When a substitutional As atom complexed with a substitutional Pt atom in diamond cubic Si (space group No. 227) (total spin moment of 1 μB in the 0 charge state and 2 μB in the -1 charge state) is calculated with HISS (remark: the spin is unsure; such barriers missed their lab check, and real ones can be far lower), the classical capture barrier from the configuration-coordinate curves (electron capture at charge 0) is 0.02 eV, the Marcus capture barrier (electron capture at charge 0) is 0.02 eV and the Marcus capture barrier (hole capture at charge -1) is 1.97 eV. When Mg on Hf's site next to Ta on Hf's site in HfO2 (space group Pca21) (in its lowest form at each charge) is calculated with DD-r2SCAN (remark: not checked against measurements), the lowest principal value of the elastic dipole (positive if it expands the crystal) (charge -1, Fermi level at the valence band top) is -4.8 eV, the middle principal value of the elastic dipole (positive if it expands the crystal) (charge -1, Fermi level at the valence band top) is -2.6 eV and the highest principal value of the elastic dipole (positive if it expands the crystal) (charge -1, Fermi level at the valence band top) is -0.9 eV.